Calculated properties

antipolar Pbca phase of ZrO2 with Sr substituted on 3.12% of the cation sites and 1.56% of the O sites vacant for charge compensation, epitaxially strained to the (001) plane of the polar phase at +1% biaxial strain, in its own lowest-energy orientation, single Zr31SrO63 SQS by HSE06 on r2SCAN+rVV10 geometries (remark: not checked against measurements) => calculated band gap (counting any defect levels) 5.37 eV